tetragonal In3PBi2 (space group P4/mmm) by LDA -> density of electronic states g(E) within roughly 0.2 eV on either side of the Fermi level 0.541 states/eV per atom
tetragonal Ag3SiTe4 (space group I-42m) by PBEsol -> density of electronic states g(E) within roughly 0.2 eV on either side of the Fermi level 0.597 states/eV per atom
trigonal GeWS2Se2 (space group P-3m1) by r²SCAN -> density of electronic states g(E) within roughly 0.2 eV on either side of the Fermi level 0.208 states/eV per atom
tetragonal Nb5W4Co (space group P4/mmm), biaxially strained by +3% in the (100) plane, cell otherwise fixed by GAM (remark: not the ground state; doubtful) -> density of electronic states g(E) within roughly 0.2 eV on either side of the Fermi level 0.853 states/eV per atom
trigonal thallium(I) selenide (Tl2Se) (space group P-3m1) by HSE06 -> density of electronic states g(E) within roughly 0.2 eV on either side of the Fermi level 0.026 states/eV per atom
tetragonal AuSnBi (space group I4mm), in the AgSnBi lattice by rVV10 (remark: doubtful) -> density of electronic states g(E) within roughly 0.2 eV on either side of the Fermi level 0.495 states/eV per atom, mean Fermi velocity ⟨vF⟩ 7.637 10⁵ m/s
tetragonal CrSO6 (space group P4/mmm) by r²SCAN -> density of electronic states g(E) within roughly 0.2 eV on either side of the Fermi level 0.293 states/eV per atom, spin polarization around the Fermi energy -1.72 %, largest single-site spin moment (m_max) 1.338 μ_B
tetragonal BaCo2Ge2 (space group I4/mmm) by r²SCAN -> density of electronic states g(E) within roughly 0.2 eV on either side of the Fermi level 0.318 states/eV per atom